Q: What does DFT-r2SCAN give for Ir7 Pb6 Y4 (Im-3m, No. 229)?
A: The average volume per atom is 20.5 Å³ per atom.

Task: estimate the DFT-PBEsol result for Cr1 Rh2 Te4 (C2/m, No. 12).
Answer: enthalpy of formation -0.30 eV atom⁻¹

Q: What does PET-OMAD-S (machine-learned potential) give for Hf6 Si1 Sn1 (Pm-3, No. 200)?
A: The enthalpy of formation is -0.28 eV atom⁻¹.

Q: What does N12 give for Ta6Pt7 (R-3m)?
A: The N(E) within ~0.4 eV of E_F is 0.805 states/eV per atom.

Task: estimate the DFT-PBEsol result for Co4 Nb5 Ni2 Ta1 (Imm2, No. 44).
Answer: average volume per atom 13.8 Å³ per atom

Task: estimate the DD-RSH-CAM result for Ca2 Hf1 S4 (Pbam, No. 55) (same cell size and shape as Sr2HfS4).
Answer: calculated E_g^dir 2.985 eV

Q: What does DFT-PBEsol give for Al5 Co1 Cu2 Ni1 Ru1 (Amm2, No. 38)?
A: The N(E) within ~0.2 eV of E_F is 0.324 states/eV per atom, the max. atomic spin moment m_s is 0.129 Bohr magnetons and the spin polarization around the Fermi energy is 1.70 %.

Q: What does DFT-r2SCAN give for Sr1 Te5 Y4 (R-3m, No. 166)?
A: The average volume per atom is 30.7 Å³ per atom.

Task: estimate the DFT (LDA) result for MgMnTeO6 (P312) (at 4 GPa) (remark: not the ground state).
Answer: conduction-band effective mass 0.90 m_e

Q: What does OFR2 give for Fe11 Ir4 Mn1 (Pm-3m, No. 221) (-0.8% equibiaxial strain in (001))?
A: The N(E) within ~0.4 eV of E_F is 0.822 states/eV per atom, the spin polarization around the Fermi energy is 14.25 %, the max. atomic spin moment m_s is 2.856 Bohr magnetons, the strain energy E_s is 1.695 meV/atom and the average in-plane stress (tensile positive) is -2.423 GPa.

Q: What does SCAN+rVV10 give for C4 Cr4 Sc1 (I4/m, No. 87) ([110] axis strained uniaxially by +1%)?
A: The N(E) within ~0.2 eV of E_F is 0.726 states/eV per atom.

Q: What does GLLB-SC give for Al7 As6 Ga1 P2 (Pm, No. 6) (-2% equibiaxial strain in (100))?
A: The calculated energy band gap is 2.17 eV.

Task: estimate the HSE06+D3 result for C4H5N3O2 (P1, No. 1) (+3% strain along the [100] axis, no transverse cell relaxation).
Answer: calculated energy band gap 3.45 eV

Task: estimate the DD-PBE0 result for Cl2 H1 K1 (P2_1/m, No. 11).
Answer: calculated E_g^dir 8.925 eV

Q: What does DFT-HSE06 give for Mg2 Se5 Zn3 (Imm2, No. 44)?
A: The calculated E_g^dir is 2.775 eV.

Task: estimate the BLYP result for Ge2 Si1 Sn2 (R3m, No. 160) (+2.4% equibiaxial strain in (0001)).
Answer: N(E) within ~0.2 eV of E_F 0.078 states/eV per atom